According to MACE-MPA-0 (machine-learned potential), inverse spinel Cd2SnO4 (Imma, No. 74) has a formation energy from the elements of -1.48 eV per atom. According to EAM (force field), Cu3Au-type PtNi3 (lattice parameters set to PtCu3 values) has a longitudinal sound speed in the polycrystalline material of 4.460 km s⁻¹, a speed of sound (shear waves, polycrystal) of 2.162 km s⁻¹ and an elastic Debye temperature θD of 317.7 K. At the DFT (PBE) level, trigonal K3Cl2Br (P-3m1, No. 164) (biaxially strained by -2% in the (0001) plane) shows a lowest Γ-point phonon frequency excluding acoustic modes (imaginary reported as negative) of 65.09 cm⁻¹. In the lab, GaN (F-43m) shows a static permittivity of 9.4 (zincblende, 300 K). At the DFT-LDA level, zinc-blende GaN (F-43m) shows an εs of 10.0.